With hybrid DFT (HSE06), we obtain for La,Gd-codoped polar orthorhombic (Pca2_1) Hf0.5Zr0.5O2 with La on 6.25% and Gd on 6.25% of the cation sites and compensating vacancies on 3.12% of the O sites (relaxed lattice parameters and positions (zero stress), one Hf14Zr14La2Gd2O62 SQS, no configurational averaging) (remark: not checked against measurements) an average high-frequency dielectric constant ε∞ of 4.44.